{"compound": "freestanding (111)-oriented film of R3-phase HfO2 (5 cation layers thick)", "system": "indexed on a 5.1 × 5.1 × 5.1 Å cell, with 2 × (O replaced by 2 F) on each face per 44 Å² cell, faces named by its polarization as cut", "method": "r²SCAN+rVV10", "remark": "not checked against measurements; the film left that phase as it relaxed, and what it became depends on the search", "mean bond distance of F with cation coordination number 1 at the P⁺ face [angstrom]": 1.89, "mean Bader atomic charge of F with cation coordination number 1 at the polarization's positive end face [e]": -0.67, "average bond length d_avg of F coordinated to 2 metal atoms at the surface with positive polarization charge [angstrom]": 2.13, "mean QTAIM charge of F with 2 nearest-neighbour cations at the polarisation's positive face [e]": -0.75, "average bond length d_avg of O coordinated to 3 metal atoms at the surface with positive polarization charge [angstrom]": 2.09, "mean QTAIM charge of O with 3 nearest-neighbour cations at the polarisation's positive face [e]": -1.30}